First-principles data

PBE0-D3(BJ)/SMD//B3LYP-D4 with 12 explicit outer waters predicts that the proton dissociation step [Ru(C₆H₅N₃)(H₂O)₅]^3+ <=> [Ru(C₆H₅N₃)(OH)(H₂O)₄]^2+ + H^+ in water (ligand, in any protonation state: benzotriazole) (remark: the same calculation in ωB97M-V/SMD missed its lab check; the method's mean absolute error on like measurements is 2.2 log units; a structure keeps a stray imaginary mode) has a pKa (25 °C) of -2.7.

ωB97M-V/C-PCM//B3LYP-D4 with no outer waters and a literature proton hydration energy gives the acid dissociation [AsCl(OH)₂] ⇌ [AsOCl(OH)]⁻ + H⁺ in water (remark: the same calculation in ωB97M-V/SMD missed its lab check) a pKa (25 °C) of 6.7.